Computed values

1. rhombohedral Fe₂GaIrO₆ [R3]: DFT-r2SCAN largest atomic moment 3.77 μB, magnetisation 0.00 T, lead of parallel spins over the best other order -162 meV per magnetic atom
2. A15 Ta3Au [Pm-3n]: DFT-PBE density 17.08 g/cm³, energy above competing phases 50 meV/atom, cohesive energy 6.91 eV/atom, states at Fermi level 1.86 per eV per atom
3. tetragonal As₂Ba₂Mn₃Te₂ [P4̄m2]: DFT-r2SCAN volume 28.2 Å³ per atom
4. cubic CdO₂ [Pa3̄]: DFT-r2SCAN bulk modulus 127 GPa
5. tetragonal Ba₂H₄Ru [I4/mmm]: DFT-r2SCAN volume 17.6 Å³ per atom
6. NaUO2(BO3) [P63/mmc], ion: Na, by: vacancy: the learned potential PET-OMat (on structures that it relaxed and DFT didn't) migration barrier for Na by vacancies, by a learned potential 1.75 eV, migration barrier for Na by vacancies in all three directions, by a learned potential 2.87 eV
7. hexagonal AgBaP [P6̄m2]: r²SCAN+rVV10 net magnetic moment 0.00 μB per atom
8. BaSrZn4P4 [P4/mmm]: PBE0 volume 20.8 Å³ per atom
9. Li2MnFeO4 [C2/c]: r²SCAN+U calculated least direct gap 1.70 eV
10. O3-CrNaO₂: spin-polarised G0W0@HSE06 (with PBE+U's spin-orbit coupling added) splitting of the conduction edge between the spins by G0W0 from HSE06 with spin-orbit coupling 0.00 eV, band gap by G0W0 from HSE06 with spin-orbit coupling 5.68 eV, margin from the conduction edge up to the lowest empty d level by G0W0 from HSE06 with spin-orbit coupling 0.00 eV
11. cubic AtK [Pm3̄m]: DFT-HSE06 calculated band gap 3.16 eV
12. K2UO4 [I4/mmm]: r²SCAN+rVV10 bulk modulus 71 GPa